DFT results

Task: estimate the transition-state theory on r²SCAN+rVV10 result for WCl5 adsorbed on amorphous SiO2 with 4.1 OH per nm² (1.45 nm² cell, gas at 10 Pa) (remark: not checked against measurements; one patch of a glass that a learned potential made; the slab has a lower form).
Answer: log10 of the equilibrium fractional coverage of the molecular (non-dissociated) precursor state at 250 °C, ignoring its reactions -3.5